Simulation summary

Ir(100) with adsorbed Ir(CH$_{2}$CHCH$_{2}$)(CH$_{2}$CHCH) was studied in RPBE//rev-vdW-DF2 (remark: the same calculation in rev-vdW-DF2 missed its lab check), where its formation energy w.r.t. Ir(s) + CH$_{4}$(g) + H$_{2}$(g) equals 5.87 eV.